First-principles data

Formula; System; Theory; Remark; Result
adsorbate-free Si(100) with buckled Si-Si dimers in a p(2×2) arrangement; "C atom (in C2H5S; bonded to 3 H and C) of reacted EtSH (split into C2H5S (on Si) and H (on Si)), coverage 0.85 per nm²"; PBEsol ΔSCF on r2SCAN+rVV10 geometries; "not checked against measurements; other products may be lower"; core-level C 1s binding-energy shift (relative to C bonded to 3 H and C in gaseous EtSH) -0.89 eV
the gas-phase reaction WF6 + Si(OH)(OSiH3)3 → W(OSi(OSiH3)3)F5 + HF; "second reactant: a molecular model of a lone silanol; surface modeled: silica"; transition-state theory with Eckart tunneling on ωB97M-V//ωB97X-D3(BJ); not checked against measurements; "log10 of the reaction probability per collision (100 °C, high-pressure limit) -14.0; log10 of the reaction probability per collision (200 °C, high-pressure limit) -12.5; log10 of the reaction probability per collision (300 °C, high-pressure limit) -11.5; log10 of the reaction probability per collision (400 °C, high-pressure limit) -10.8"